First-principles data

compound, system, method, remark, result
the aqueous cleavage of the Si-N bond of SiF3-N(SiH3)2 (a cluster model of silicon nitride) by OH⁻, "2 further explicit waters, etchant at 1 mol/L, associative path", ωB97M-V/SMD//B3LYP-D4, this method missed its lab check, electronic energy of the reactant complex relative to the separated reactants -21.3 kJ/mol; electronic energy of the intermediate relative to the separated reactants (adduct) -165.7 kJ/mol; electronic energy of the second transition state relative to the separated reactants (Si-N breaks and 2 H transfers) -69.7 kJ/mol; electronic energy of the product complex relative to the separated reactants -181.5 kJ/mol
splitting of the germanium model compound GeH2(GeH3)-GeH3 at the Ge-Ge bond by the OH⁻ anion in water, "microsolvated by 6 additional H2O, c(etchant) = 1 mol/L, direct path without an adduct", ωB97M-V/SMD//B3LYP-D4, this method missed its lab check, electronic energy of the reactant complex relative to the separated reactants -23.5 kJ/mol; electronic energy of the intermediate relative to the separated reactants (with the bond broken and a new group on the center) 20.0 kJ/mol; electronic energy of the second transition state relative to the separated reactants (H transfer) 63.8 kJ/mol; electronic energy of the product complex relative to the separated reactants -9.1 kJ/mol
"aqueous cleavage of the Si-H bond of SiH-H on an edge of a ten-atom cage cut from silicon and capped with H, as on a (100) face (a cluster model of silicon) by HF with H3O⁺", "reactants plus 3 explicit H2O, preformed etchant complex conc. 1 M, direct non-adduct route", ωB97M-V/SMD//B3LYP-D4, this method missed its lab check, "electronic energy of the reactant complex relative to the separated reactants -23.8 kJ/mol; electronic energy of the transition state relative to the separated reactants (Si-F forms, Si-H breaks and 3 H transfers) 41.2 kJ/mol; electronic energy of the product complex relative to the separated reactants -75.0 kJ/mol"
aqueous cleavage of the Si-B bond of SiF3-BH3⁻ (a cluster model of boron-doped silicon) by HF, "associative attack at 1 molar etchant, with 3 more water molecules included explicitly", ωB97M-V/SMD//B3LYP-D4, this method missed its lab check, electronic energy of the reactant complex relative to the separated reactants -19.9 kJ/mol; electronic energy of the first transition state relative to the separated reactants (Si-F forms and H transfer) 17.8 kJ/mol; electronic energy of the first intermediate relative to the separated reactants (adduct) 16.4 kJ/mol; electronic energy of the second transition state relative to the separated reactants (H transfer) 73.1 kJ/mol; electronic energy of the second intermediate relative to the separated reactants (adduct) -70.2 kJ/mol; electronic energy of the third transition state relative to the separated reactants (Si-B breaks) -34.6 kJ/mol
the aqueous cleavage of the B-O bond of B(OH)2-OSi(OH)3 (a cluster model of borosilicate glass) by water, "6 further explicit waters, in pure water, associative path", ωB97M-V/SMD//B3LYP-D4, this method missed its lab check, electronic energy of the reactant complex relative to the separated reactants -63.0 kJ/mol; electronic energy of the first transition state relative to the separated reactants (B-O forms) -33.0 kJ/mol; electronic energy of the first intermediate relative to the separated reactants (adduct) -42.9 kJ/mol; electronic energy of the second transition state relative to the separated reactants (H transfer) -41.4 kJ/mol; electronic energy of the second intermediate relative to the separated reactants (adduct) -40.7 kJ/mol; electronic energy of the third transition state relative to the separated reactants (H transfer) -20.4 kJ/mol
the aqueous cleavage of the Si-N bond of Si(OSiH3)3-NHSiH3 (a cluster model of silicon oxynitride) by water (helped by NH3), "3 further explicit waters, etchant at 1 mol/L, associative path", ωB97M-V/SMD//B3LYP-D4, this method missed its lab check, electronic energy of the reactant complex relative to the separated reactants -33.3 kJ/mol; electronic energy of the first transition state relative to the separated reactants (Si-O forms) -22.2 kJ/mol; electronic energy of the first intermediate relative to the separated reactants (adduct) -27.7 kJ/mol; electronic energy of the second transition state relative to the separated reactants (H transfer) -27.6 kJ/mol; electronic energy of the second intermediate relative to the separated reactants (adduct) -59.7 kJ/mol; electronic energy of the third transition state relative to the separated reactants (H transfer) -15.9 kJ/mol
aqueous oxidation of the Si-Si bond of Si(OH)3-SiH2PH2 (a cluster model of phosphorus-doped silicon) by peracetic acid, "1 M etchant, +3 explicit H2O, multi-step oxidation", ωB97M-V/SMD//B3LYP-D4, this method missed its lab check, "electronic energy of the reactant complex relative to the separated reactants -45.6 kJ/mol; electronic energy of the first transition state relative to the separated reactants (Si-O forms and H transfer) 9.8 kJ/mol; electronic energy of the first intermediate relative to the separated reactants (adduct) -9.2 kJ/mol; electronic energy of the second transition state relative to the separated reactants (H transfer) -8.1 kJ/mol; electronic energy of the second intermediate relative to the separated reactants (adduct) -19.4 kJ/mol; electronic energy of the third transition state relative to the separated reactants (Si-O forms, Si-Si breaks, O-O breaks and H transfer) 9.1 kJ/mol"
the aqueous cleavage of the Si-N bond of SiF2-NH in the ring SiF2NH(SiH2NH) (a cluster model of silicon nitride) by F⁻, "3 further explicit waters, etchant at 1 mol/L, associative path", ωB97M-V/SMD//B3LYP-D4, this method missed its lab check, electronic energy of the reactant complex relative to the separated reactants -32.1 kJ/mol; electronic energy of the first transition state relative to the separated reactants (Si-F forms) -25.7 kJ/mol; electronic energy of the first intermediate relative to the separated reactants (adduct) -87.2 kJ/mol; electronic energy of the second transition state relative to the separated reactants (H transfer) -46.5 kJ/mol; electronic energy of the second intermediate relative to the separated reactants (adduct) -71.3 kJ/mol; electronic energy of the third intermediate relative to the separated reactants (adduct) -71.3 kJ/mol